1. amorphous Ga-Zn oxide (Ga:Zn = 1:2), Zn atom (bonded to 4 O; 2.91 Å from the defect) at an O vacancy holding one H (charge +1; as H on metal; the missing O was bonded to 2 Ga and 2 Zn; nearest metals Ga at 1.7 Å, Zn at 2.5 Å, Zn at 2.7 Å, Zn at 3.4 Å and Ga at 3.6 Å): r2SCAN (remark: not checked against measurements; a learned potential made the glass; includes a lasting rearrangement of the glass; without the cell's charged background, about 0.2 eV higher per unit of positive charge; with the core hole its sign may differ) Zn 1s binding energy shift without final-state effects, relative to the Zn average in the defect-free film 0.43 eV, Zn 1s binding energy shift in the initial-state approximation, relative to the same atom without the defect 0.40 eV
2. amorphous In-Ga-Zn oxide (In:Ga:Zn = 2:1:2), Zn atom (bonded to 4 O; 2.92 Å from the defect) at an O vacancy holding one H (charge +1; as H on metal; the missing O was bonded to 1 In, 1 Ga and 2 Zn; nearest metals Zn at 2.0 Å, Zn at 2.0 Å, Ga at 2.2 Å, In at 2.9 Å and Zn at 3.1 Å): r2SCAN (remark: not checked against measurements; a learned potential made the glass; includes a lasting rearrangement of the glass; without the cell's charged background, about 0.2 eV higher per unit of positive charge; with the core hole its sign may differ) Zn 1s binding energy shift without final-state effects, relative to the Zn average in the defect-free film 0.16 eV, Zn 1s binding energy shift in the initial-state approximation, relative to the same atom without the defect 0.22 eV
3. a-InGaZnO (In:Ga:Zn = 1:3:2), Zn atom (bonded to 4 O; 3.42 Å from the defect) at interstitial H (charge -1; as H on metal; nearest metals Ga at 1.6 Å, Zn at 2.0 Å, Ga at 2.6 Å, Ga at 2.9 Å and Ga at 3.0 Å): r2SCAN (remark: not checked against measurements; a learned potential made the glass; usually not the lowest form at this charge; without the cell's charged background, about 0.2 eV higher per unit of positive charge; with the core hole its sign may differ) Zn 1s binding energy shift without final-state effects, relative to the Zn average in the defect-free film -0.44 eV, Zn 1s binding energy shift in the initial-state approximation, relative to the same atom without the defect -0.29 eV
4. amorphous InGaZnO₄, Zn atom (bonded to 4 O; 2.63 Å from the defect) at an O vacancy (charge +2; the missing O was bonded to 1 Ga and 3 Zn; nearest metals Zn at 2.1 Å, Zn at 2.6 Å, Zn at 2.7 Å, Ga at 2.9 Å and In at 3.5 Å): r2SCAN (remark: not checked against measurements; a learned potential made the glass; without the cell's charged background, about 0.2 eV higher per unit of positive charge; with the core hole its sign may differ) Zn 1s binding energy shift without final-state effects, relative to the Zn average in the defect-free film 0.63 eV, Zn 1s binding energy shift in the initial-state approximation, relative to the same atom without the defect 0.49 eV
5. a-InGaZnO (In:Ga:Zn = 4:2:3), Zn atom (bonded to 4 O; 3.16 Å from the defect) at an O vacancy (charge 0; the missing O was bonded to 3 In; nearest metals In at 1.6 Å, In at 2.0 Å, In at 2.2 Å, Ga at 3.0 Å and Zn at 3.2 Å): r2SCAN (remark: not checked against measurements; a learned potential made the glass; with the core hole its sign may differ) Zn 1s binding energy shift without final-state effects, relative to the Zn average in the defect-free film -0.15 eV, Zn 1s binding energy shift in the initial-state approximation, relative to the same atom without the defect 0.05 eV
6. non-crystalline In-Zn oxide of metal composition In:Zn = 2:1, Zn atom (bonded to 3 O; to 4 O without the defect; 2.56 Å from the defect) at an O vacancy (charge 0; the missing O was bonded to 2 In and 2 Zn; nearest metals In at 1.7 Å, Zn at 2.2 Å, In at 2.4 Å, Zn at 2.6 Å and Zn at 3.3 Å): r2SCAN (remark: not checked against measurements; a learned potential made the glass; with the core hole its sign may differ) Zn 1s binding energy shift without final-state effects, relative to the Zn average in the defect-free film 0.69 eV, Zn 1s binding energy shift in the initial-state approximation, relative to the same atom without the defect 0.78 eV
7. non-crystalline In-Zn oxide of metal composition In:Zn = 1:2, Zn atom (bonded to 3 O; 3.35 Å from the defect) at interstitial H (charge +1; as a hydroxyl; nearest metals Zn at 2.4 Å, Zn at 2.6 Å, Zn at 2.6 Å, In at 2.7 Å and In at 2.8 Å): r2SCAN (remark: not checked against measurements; a learned potential made the glass; without the cell's charged background, about 0.2 eV higher per unit of positive charge; with the core hole its sign may differ) Zn 1s binding energy shift without final-state effects, relative to the Zn average in the defect-free film 0.79 eV, Zn 1s binding energy shift in the initial-state approximation, relative to the same atom without the defect 0.03 eV
8. non-crystalline Ga-Zn oxide of metal composition Ga:Zn = 1:5, Zn atom (bonded to 4 O; 3.75 Å from the defect) at an O vacancy holding one H (charge -1; as H on metal; the missing O was bonded to 4 Zn; nearest metals Zn at 1.4 Å, Zn at 1.6 Å, Zn at 1.8 Å, Zn at 2.2 Å and Zn at 3.6 Å): r2SCAN (remark: not checked against measurements; a learned potential made the glass; metals trap two of the electrons, and in HSE06 such forms are almost never as stable as charge +1; without the cell's charged background, about 0.2 eV higher per unit of positive charge; with the core hole its sign may differ) Zn 1s binding energy shift without final-state effects, relative to the Zn average in the defect-free film 0.01 eV, Zn 1s binding energy shift in the initial-state approximation, relative to the same atom without the defect 0.06 eV
9. a-InGaZnO (In:Ga:Zn = 5:1:6), Zn atom (bonded to 5 O; 3.23 Å from the defect) at interstitial H (charge -1; as H on metal; nearest metals In at 1.9 Å, In at 1.9 Å, In at 2.8 Å, Zn at 3.0 Å and Zn at 3.2 Å): r2SCAN (remark: not checked against measurements; a learned potential made the glass; usually not the lowest form at this charge; without the cell's charged background, about 0.2 eV higher per unit of positive charge; with the core hole its sign may differ) Zn 1s binding energy shift without final-state effects, relative to the Zn average in the defect-free film -0.08 eV, Zn 1s binding energy shift in the initial-state approximation, relative to the same atom without the defect 0.24 eV
10. a-InGaZnO (In:Ga:Zn = 2:1:1), Zn atom (neighbours O at 1.91, 1.95 and 2.02 Å; H at 1.72 Å; nearest metal Zn at 2.98 Å; 1.72 Å from the defect) at an O vacancy holding two H (charge +2; as one H on metal and a hydroxyl; the missing O was bonded to 1 In, 1 Ga and 2 Zn; nearest metals In at 1.8 Å, Zn at 2.0 Å, Zn at 2.2 Å, Ga at 2.4 Å and Zn at 3.6 Å): r2SCAN (remark: not checked against measurements; a learned potential made the glass; without the cell's charged background, about 0.2 eV higher per unit of positive charge; with the core hole its sign may differ) Zn 1s binding energy shift without final-state effects, relative to the Zn average in the defect-free film 0.62 eV, Zn 1s binding energy shift in the initial-state approximation, relative to the same atom without the defect 0.56 eV
11. a-InGaZnO (In:Ga:Zn = 1:1:4), Zn atom (bonded to 4 O; to 5 O without the defect; 3.51 Å from the defect) at an O vacancy (charge +2; the missing O was bonded to 1 In, 1 Ga and 1 Zn; nearest metals In at 2.3 Å, Zn at 2.5 Å, Ga at 2.7 Å, In at 3.4 Å and In at 3.5 Å): r2SCAN (remark: not checked against measurements; a learned potential made the glass; without the cell's charged background, about 0.2 eV higher per unit of positive charge; with the core hole its sign may differ) Zn 1s binding energy shift without final-state effects, relative to the Zn average in the defect-free film 0.08 eV, Zn 1s binding energy shift in the initial-state approximation, relative to the same atom without the defect 0.25 eV
12. a-InGaZnO (In:Ga:Zn = 1:3:6), Zn atom (neighbours O at 2.01, 2.04, 2.05 and 2.33 Å; H at 1.64 Å; nearest metal Zn at 2.67 Å; 1.64 Å from the defect) at interstitial H (charge -1; as H on metal; nearest metals Zn at 1.6 Å, Zn at 1.7 Å, Zn at 2.7 Å, Zn at 3.0 Å and Zn at 3.0 Å): r2SCAN (remark: not checked against measurements; a learned potential made the glass; usually not the lowest form at this charge; without the cell's charged background, about 0.2 eV higher per unit of positive charge; with the core hole its sign may differ) Zn 1s binding energy shift without final-state effects, relative to the Zn average in the defect-free film 0.61 eV, Zn 1s binding energy shift in the initial-state approximation, relative to the same atom without the defect 0.02 eV
13. a-InGaZnO (In:Ga:Zn = 3:1:1), Zn atom (bonded to 5 O; to 4 O without the defect; 2.97 Å from the defect) at interstitial H (charge -1; as a hydroxyl; nearest metals Ga at 2.4 Å, Zn at 2.7 Å, Ga at 2.8 Å, Zn at 2.8 Å and Zn at 3.0 Å): r2SCAN (remark: not checked against measurements; a learned potential made the glass; it may ionize in a larger cell; metals trap two of the electrons, and in HSE06 such forms are almost never as stable as charge +1; includes a lasting rearrangement of the glass; without the cell's charged background, about 0.2 eV higher per unit of positive charge; with the core hole its sign may differ) Zn 1s binding energy shift without final-state effects, relative to the Zn average in the defect-free film 0.26 eV, Zn 1s binding energy shift in the initial-state approximation, relative to the same atom without the defect 0.09 eV
14. amorphous In-Ga-Zn oxide (In:Ga:Zn = 4:1:1), Zn atom (bonded to 4 O; 3.36 Å from the defect) at interstitial H (charge -1; as H on metal; nearest metals In at 1.9 Å, In at 2.1 Å, In at 2.9 Å, In at 3.0 Å and Zn at 3.4 Å): r2SCAN (remark: not checked against measurements; a learned potential made the glass; usually not the lowest form at this charge; without the cell's charged background, about 0.2 eV higher per unit of positive charge; with the core hole its sign may differ) Zn 1s binding energy shift without final-state effects, relative to the Zn average in the defect-free film 0.27 eV, Zn 1s binding energy shift in the initial-state approximation, relative to the same atom without the defect 0.01 eV
15. non-crystalline Ga-Zn oxide of metal composition Ga:Zn = 1:1, Zn atom (bonded to 4 O and 1 H; to 4 O without the defect; 1.86 Å from the defect) at interstitial H (charge -1; as H on metal; nearest metals Zn at 1.6 Å, Zn at 1.9 Å, Ga at 2.2 Å, Ga at 3.0 Å and Ga at 3.1 Å): r2SCAN (remark: not checked against measurements; a learned potential made the glass; usually not the lowest form at this charge; without the cell's charged background, about 0.2 eV higher per unit of positive charge; with the core hole its sign may differ) Zn 1s binding energy shift without final-state effects, relative to the Zn average in the defect-free film 0.00 eV, Zn 1s binding energy shift in the initial-state approximation, relative to the same atom without the defect -0.09 eV
16. a-InGaZnO (In:Ga:Zn = 3:1:2), Zn atom (bonded to 4 O; 2.05 Å from the defect) at an O vacancy (charge 0; the missing O was bonded to 2 In, 1 Ga and 1 Zn; nearest metals Ga at 1.5 Å, In at 1.9 Å, Zn at 2.0 Å, In at 2.6 Å and Ga at 3.0 Å): r2SCAN (remark: not checked against measurements; a learned potential made the glass; with the core hole its sign may differ) Zn 1s binding energy shift without final-state effects, relative to the Zn average in the defect-free film 0.70 eV, Zn 1s binding energy shift in the initial-state approximation, relative to the same atom without the defect 0.39 eV
17. a-InGaZnO (In:Ga:Zn = 2:1:3), Zn atom (bonded to 5 O; 3.49 Å from the defect) at interstitial H (charge -1; as H on metal; nearest metals Ga at 1.6 Å, Ga at 2.0 Å, Zn at 2.6 Å, Zn at 3.1 Å and In at 3.3 Å): r2SCAN (remark: not checked against measurements; a learned potential made the glass; usually not the lowest form at this charge; without the cell's charged background, about 0.2 eV higher per unit of positive charge; with the core hole its sign may differ) Zn 1s binding energy shift without final-state effects, relative to the Zn average in the defect-free film 0.10 eV, Zn 1s binding energy shift in the initial-state approximation, relative to the same atom without the defect -0.02 eV
18. non-crystalline In-Zn oxide of metal composition In:Zn = 1:3, Zn atom (bonded to 4 O; 3.92 Å from the defect) at an O vacancy (charge +2; the missing O was bonded to 4 Zn; nearest metals Zn at 2.4 Å, Zn at 2.5 Å, Zn at 2.5 Å, Zn at 2.6 Å and Zn at 2.8 Å): r2SCAN (remark: not checked against measurements; a learned potential made the glass; without the cell's charged background, about 0.2 eV higher per unit of positive charge; with the core hole its sign may differ) Zn 1s binding energy shift without final-state effects, relative to the Zn average in the defect-free film -0.14 eV, Zn 1s binding energy shift in the initial-state approximation, relative to the same atom without the defect 0.18 eV
19. amorphous In-Ga-Zn oxide (In:Ga:Zn = 1:1:2), Zn atom (bonded to 4 O; to 5 O without the defect; 3.08 Å from the defect) at interstitial H (charge -1; as a hydroxyl; nearest metals In at 2.5 Å, In at 2.6 Å, Zn at 2.6 Å, Zn at 2.8 Å and In at 2.9 Å): r2SCAN (remark: not checked against measurements; a learned potential made the glass; metals trap two of the electrons, and in HSE06 such forms are almost never as stable as charge +1; without the cell's charged background, about 0.2 eV higher per unit of positive charge; with the core hole its sign may differ) Zn 1s binding energy shift without final-state effects, relative to the Zn average in the defect-free film -0.05 eV, Zn 1s binding energy shift in the initial-state approximation, relative to the same atom without the defect 0.12 eV
20. non-crystalline In-Zn oxide of metal composition In:Zn = 1:5, Zn atom (neighbours O at 1.89, 1.98 and 2.20 Å; H at 1.58 Å; nearest metal Zn at 2.56 Å; 1.58 Å from the defect) at an O vacancy holding two H (charge 0; as two H on metals; the missing O was bonded to 1 In and 3 Zn; nearest metals Zn at 2.0 Å, Zn at 2.1 Å, In at 2.4 Å, Zn at 2.6 Å and Zn at 2.6 Å): r2SCAN (remark: not checked against measurements; a learned potential made the glass; with the core hole its sign may differ) Zn 1s binding energy shift without final-state effects, relative to the Zn average in the defect-free film 0.71 eV, Zn 1s binding energy shift in the initial-state approximation, relative to the same atom without the defect 0.17 eV
21. amorphous In-Ga-Zn oxide (In:Ga:Zn = 5:1:3), Zn atom (bonded to 5 O; to 4 O without the defect; 2.12 Å from the defect) at an O vacancy (charge +2; the missing O was bonded to 3 In and 1 Zn; nearest metals Zn at 2.1 Å, In at 2.5 Å, In at 2.8 Å, In at 2.9 Å and Zn at 3.2 Å): r2SCAN (remark: not checked against measurements; a learned potential made the glass; includes a lasting rearrangement of the glass; without the cell's charged background, about 0.2 eV higher per unit of positive charge; with the core hole its sign may differ) Zn 1s binding energy shift without final-state effects, relative to the Zn average in the defect-free film -0.17 eV, Zn 1s binding energy shift in the initial-state approximation, relative to the same atom without the defect -0.30 eV